Calculated properties

According to LC-ωPBE-D3(BJ)/SMD//B3LYP-D4 with no outer waters, [VO(H2O)5]²⁺ + HPO4²⁻ = [VO(HPO4)(H2O)4] + H2O (aqueous) (ligand, in any protonation state: phosphate) (remark: the same calculation in ωB97M-V/SMD missed its lab check; the method's mean absolute error on like measurements is 10.4 log units) has a log K for binding at 25 °C of 20.0.
At the r2SCAN-D4/SMD//B3LYP-D4 with no outer waters level, the formation of [Sc(C2O4)2(H2O)3]⁻ from [Sc(C2O4)(H2O)5]⁺ and C2O4²⁻ in aqueous solution with release of 2 H2O (ligand, in any protonation state: oxalate) (remark: the same calculation in ωB97M-V/SMD missed its lab check; the method's mean absolute error on like measurements is 10.1 log units) shows a log K for binding at 25 °C of 16.7.
At the PBE0-D3(BJ)/SMD//B3LYP-D4 with 12 explicit outer waters level, the aqueous equilibrium [Fe(CN)2(H2O)4]⁺ + CN⁻ ⇌ [Fe(CN)3(H2O)3] + H2O (ligand, in any protonation state: cyanide) (remark: the same calculation in ωB97M-V/SMD missed its lab check; the method's mean absolute error on like measurements is 3.3 log units) shows a log K for binding at 25 °C of 12.1.
According to ωB97M-V/SMD//B3LYP-D4 with 12 explicit outer waters, the substitution of C2H3O2⁻ for H2O in aqueous [Mn(H2O)6]³⁺ to form [Mn(C2H3O2)(H2O)5]²⁺ (ligand, in any protonation state: acetate) (remark: this method missed its lab check; the method's mean absolute error on like measurements is 2.5 log units) has a log K for binding at 25 °C of 7.4 and a Δ_rG⦵(25 °C) of -42.5 kJ mol⁻¹.
At the r2SCAN-D4/SMD//B3LYP-D4 with 12 explicit outer waters level, the equilibrium between [Pt(H2O)4]²⁺ + C10H12N2O8⁴⁻ and [Pt(C10H12N2O8)]²⁻ + 4 H2O in water (ligand, in any protonation state: ethylenediaminetetraacetate) (remark: the same calculation in ωB97M-V/SMD missed its lab check; the method's mean absolute error on like measurements is 2.9 log units) shows a log K for binding at 25 °C of 38.2.
According to PBE0-D3(BJ)/SMD//B3LYP-D4 with no outer waters, the aqueous equilibrium [Ce(H2O)8]³⁺ + C4H4O4²⁻ ⇌ [Ce(C4H4O4)(H2O)8]⁺ (ligand, in any protonation state: succinate) (remark: the same calculation in ωB97M-V/SMD missed its lab check; the method's mean absolute error on like measurements is 10.0 log units) has a log K for binding at 25 °C of 14.0.
At the r2SCAN-D4/SMD//B3LYP-D4 with 12 explicit outer waters level, the substitution of H3SiO4⁻ for H2O in aqueous [Mn(H2O)6]³⁺ to form [Mn(H3SiO4)(H2O)5]²⁺ (ligand, in any protonation state: silicate) (remark: the same calculation in ωB97M-V/SMD missed its lab check; the method's mean absolute error on like measurements is 2.9 log units) shows a log K for binding at 25 °C of 11.2.